First-principles data

ZrBi₂Ag₂O₄Se₂ (I4/mmm, no. 139) by PET-OMAD-S (machine-learned potential) => volume per atom 16.2 A^3/atom
VWMo₂Se₅Te₃ (Pm, no. 6), at 1.5 GPa by r2SCAN+D3(BJ) => a-axis length 5.839 Å, unit-cell parameter b 3.372 Å, c-axis length 13.15 Å, ρ 7.721 g/cm^3, average nearest-neighbor distance 2.546 Å, shortest V–neighbor distance in the first coordination shell 2.465 Å
AlInCu₂Se₄ (Aem2, no. 39) by PBEsol => E_form -0.47 eV/atom
Hf2Co2Ag (P4/mbm) by r2SCAN => Voigt–Reuss–Hill shear modulus 67.31 GPa, polycrystalline Young's modulus (Hill) 176.5 GPa, c11 224.9 GPa, c12 123.7 GPa, c13 112.8 GPa, c33 257.3 GPa